{"formula": "GaTe", "sg": "P63/mmc", "case": "cell parameters taken from GaSe", "xc": "r²SCAN+D4", "density of states within about 0.2 eV of the Fermi level [states/eV per atom]": 0.024}
{"formula": "ClScTe", "case": "isolated sheet, uniaxially strained by +2% along a shortest lattice vector", "xc": "r²SCAN+rVV10", "ionization energy [eV]": 7.22}
{"formula": "AlInO3", "sg": "Cm", "case": "uniaxial strain ∥ [001]: -0.75%", "xc": "PBE", "volume [Å³ per atom]": 11.7}
{"formula": "AlPb2TaO6", "sg": "Fm-3m", "case": "on the lattice of ScPb2TaO6", "xc": "r2SCAN", "remark": "doubtful", "hole mass (harmonic mean over directions) [m_e]": 0.801}
{"formula": "MgCoAu", "sg": "Amm2", "xc": "PBE", "longest distance from Mg to its first shell of neighbours [Å]": 3.133}
{"formula": "O4SnZn3", "sg": "P3m1", "xc": "PBEsol", "density [g/cm³]": 5.958, "mean distance to the nearest neighbour [Å]": 2.006, "lattice constant a [Å]": 3.275, "lattice constant c [Å]": 11.37, "mean distance from the Sn site to its 4 nearest neighbours [Å]": 2.314}
{"formula": "SnReS4", "sg": "P-6m2", "xc": "LDA", "formation energy [eV per atom]": -0.29}
{"formula": "Cu3Ni3Sn2", "sg": "Pmm2", "case": "+2% (100) biaxial strain", "xc": "r2SCAN", "volume [Å³ per atom]": 13.5}
{"formula": "C6Si5Ta", "sg": "P3m1", "case": "+3% (0001) biaxial strain", "xc": "GFN1-xTB (tight binding)", "density of states within about 0.4 eV of the Fermi level [states/eV per atom]": 0.217, "energy relative to the unstrained cell [meV/atom]": 27.01, "mean in-plane stress, positive in tension [GPa]": 11.79}
{"formula": "La2YLuO6", "sg": "Pm", "case": "+1.5% uniaxial strain along [100]", "xc": "PBE", "energy relative to the unstrained cell [meV/atom]": 0.955, "uniaxial stress, positive in tension [GPa]": 1.523}
{"formula": "demicheleite-(Br) (BiBrS)", "sg": "Pnma", "xc": "r²SCAN+D3(BJ)", "electron effective mass [electron masses]": 0.42}
{"formula": "LaO9Y5", "sg": "Cm", "case": "+1.6% (001) biaxial strain", "xc": "PW91", "calculated smallest direct gap [eV]": 3.977}